DFT results

compound & space group & method & result \\
\hline
Zr2Rh5Sn & Pbam & DFT (r2SCAN) & Sn 5p electron count per atom (filled states) 2.8; band center ε_5p − E$_F$ of occupied Sn states -3.87 eV \\
MnRh$_6$Pt & P4/mmm, No. 123 & DFT (r2SCAN) & logarithmic volume derivative of the magnetic moment 0.82; modulus of hydrostatic compression 247 GPa \\